First-principles data

| formula | space group | system | method | electron affinity [eV] |
|---|---|---|---|---|
| KSnAs | - | (10-10) film, about 7 Å thick, with Sb for the outermost As | r²SCAN | 3.01 |
| In3AsSb2 | Imm2 | (010) surface, slab thickness = 13.8 Å | PBE0+D3(BJ) | 3.89 |